Simulation summary

Formula  Case  Method  Remark  BE(Zr 3d5/2) relative to E_vac of the surface prior to adsorption (single-line experimental calibration) [eV]
bare m-ZrO₂(1̄11) surface  surface Zr atom (bonded to 6 O, and to F of the adsorbate; 0.8 Å below the adsorbate-free surface's top heavy atom; one of 2 alike) beside reacted CF2 (split into CF (on O and Zr) and F (on Zr)), adsorbed at an areal density of 0.75/nm²  r2SCAN ΔSCF on r2SCAN+rVV10 geometries  its lab check passed, but had no case like this; its calibration, in a metal, may not carry over; other products may be lower; less sure for a transition metal in a compound  186.73